r2SCAN, with independent particles run on Sc3ReOs2Ge2B [No. 38] finished: extinction coefficient κ of the film at a wavelength of 365 nm = 2.64, Re(ñ) of the film at 365 nm = 3.76